Computed values

crystal & method & reacting Hf-F bond length in reactant 1 [Å] & Hf–F Mayer bond order in the first reactant (reacting bond) & q$_{Hirshfeld}$(Hf) in the first reactant [e] \\
\hline
abstraction reaction HfF$_{4}$ + SiH$_{3}$ → HfF$_{3}$ + SiH$_{3}$F in the gas phase & ωB97X-D3(BJ) & 1.90 & 0.98 & 1.07 \\